Simulation summary

Cl3NaV (space group R-3)
functional: r2SCAN+U
remark: the magnetic order is undecided
net spin moment: 0.6 μ_B/atom

Cs4I2Pt (space group Pbam)
functional: PBE
net spin moment: 0.0 μ_B/atom

HMn2O6Sc (space group Cm)
functional: r2SCAN
net spin moment: 0.0 μ_B/atom

CuO2Ra (space group Cmcm)
functional: r2SCAN
net spin moment: 0.0 μ_B/atom

D022-TiGa3 (space group I4/mmm)
functional: PBE
net spin moment: 0.0 μ_B/atom

Ac4O5Te (space group I-4)
functional: r2SCAN
net spin moment: 0.0 μ_B/atom

barium oxide (space group P63/mmc)
functional: PBE
net spin moment: 0.0 μ_B/atom

CoCuAl6 (space group Pmc21)
functional: r2SCAN
net spin moment: 0.0 μ_B/atom

Cs2CuO3 (space group C2/c)
functional: r2SCAN+rVV10
net spin moment: 0.5 μ_B/atom

AsGe3RbS5 (space group P1)
functional: r2SCAN+rVV10
net spin moment: 0.0 μ_B/atom

Co2PSi (space group P21/c)
functional: r2SCAN
net spin moment: 0.0 μ_B/atom

BaSb2Zn2 (space group Pnma)
functional: HSEsol
net spin moment: 0.0 μ_B/atom

sodium antimonate (space group C2/m)
functional: optB86b-vdW
net spin moment: 0.0 μ_B/atom

MnCoIrSi (space group I-4m2)
functional: r2SCAN
net spin moment: 0.0 μ_B/atom

CuLi4N2Ni (space group P6/mmm)
functional: r2SCAN
remark: the magnetic order is undecided
net spin moment: 0.1 μ_B/atom

tetraarsenic pentasulfide (space group P21/m)
functional: r2SCAN+D4
net spin moment: 0.0 μ_B/atom

AlCaO5Os (space group C2/c)
functional: r2SCAN
net spin moment: 0.0 μ_B/atom

Fe4Ni11S16 (space group P3m1)
functional: r2SCAN
net spin moment: 0.4 μ_B/atom

Al2BaCaO5 (space group P4/mmm)
functional: PBE
net spin moment: 0.0 μ_B/atom

Cd2SiTe4 (space group I-4)
functional: r2SCAN
net spin moment: 0.0 μ_B/atom

Cl3PSr3 (space group Pm-3m)
functional: r2SCAN+rVV10
net spin moment: 0.0 μ_B/atom

Na3Li5Fe4O12 (space group C2/m)
functional: r2SCAN+U
net spin moment: 0.0 μ_B/atom

K2Zn3S4 (space group Ibam)
functional: PBE
net spin moment: 0.0 μ_B/atom

Cu3La3O7 (space group Cm)
functional: r2SCAN
remark: the magnetic order is undecided
net spin moment: 0.2 μ_B/atom

Ge2LiMn5 (space group R3m)
functional: PBE
net spin moment: 0.2 μ_B/atom

BiLuO2Se (space group Cmcm)
functional: r2SCAN+rVV10
net spin moment: 0.0 μ_B/atom

NaO6Sr2Tc (space group P21/c)
functional: r2SCAN
net spin moment: 0.0 μ_B/atom

Li3Sn4Zn2 (space group P63/mmc)
functional: r2SCAN
net spin moment: 0.0 μ_B/atom

GeSi2O6 (space group Fdd2)
functional: PBE
net spin moment: 0.0 μ_B/atom

NbMoO2F4 (space group Imm2)
functional: r2SCAN+U
net spin moment: 0.0 μ_B/atom

Ba5LaNi2O10 (space group Fmm2)
functional: r2SCAN+U
remark: the magnetic order is undecided
net spin moment: 0.0 μ_B/atom

Cs2IrO4Pt (space group Amm2)
functional: r2SCAN
net spin moment: 0.0 μ_B/atom